DFT results

LAK on r²SCAN geometries run on amorphous ternary oxide containing indium and gallium in a mole ratio of 3 to 1, O atom (bonded to 2 In and 1 Ga; to 3 In and 1 Ga without the defect; 3.56 Å from the defect) at an O vacancy holding two H (charge +2; as one H on metal and a hydroxyl; the missing O was bonded to 4 In; nearest metals In at 2.2 Å, In at 2.2 Å, In at 2.2 Å, In at 2.7 Å and In at 3.8 Å) (remark: such values missed their lab check; a learned potential made the glass) finished: C_Q (e²qQ/h) of ¹⁷O = 2.70 MHz
ωB97X-D3(BJ) run on transition state of the gas-phase reaction MoH2Cp2 + cyclo[CH2SiH2CH2SiH2] → MoH(CH2SiH2CH2SiH3)Cp2, singlet path; second reactant: a molecular model of a carbosilane ring of two Si; surface modeled: a low-k organosilicate finished: forming Si–H bond length = 1.51 angstrom, forming-bond Si-H Mayer BO = 0.68
rev-vdW-DF2 run on adsorbate-free Rh(111), band of the antisymmetric Rh-O stretch of O bonded to three Rh (2 modes per cell) at the reacting site after the step OMe* → O* + CH3* (earlier: OMe is adsorbed alone), 1.0 nm² cell (remark: such values missed their lab check in r2SCAN+rVV10; the product may have lower forms) finished: intensity-weighted mean harmonic frequency = 366 1/cm
r²SCAN+rVV10 run on a single Co adatom on Re(0001) (remark: this method missed its lab check on metal adatoms) finished: adsorption energy relative to the free atom (negative = bound) = -4.152 eV